Calculated properties

## R-type GaSe bilayer shifted halfway from AbbA BccB to AbbA CaaC stacking, stacking order: bottom → top, anions: uppercase, doping: symmetric dual gate, carrier temperature: 300 K, geometry: fixed
r2SCAN+rVV10 results
remark: not checked against measurements
electronic free energy relative to AbbA BccB stacking with 3×10¹³ holes per cm²: 14.36 meV per unit cell
electronic free energy relative to AbbA BccB stacking with 1×10¹³ holes per cm²: 14.04 meV per unit cell
electronic free energy relative to AbbA BccB stacking with 0.3×10¹³ holes per cm²: 13.85 meV per unit cell
electronic free energy relative to AbbA BccB stacking with no carriers: 13.77 meV per unit cell
electronic free energy relative to AbbA BccB stacking with 0.3×10¹³ electrons per cm²: 13.80 meV per unit cell
electronic free energy relative to AbbA BccB stacking with 1×10¹³ electrons per cm²: 13.87 meV per unit cell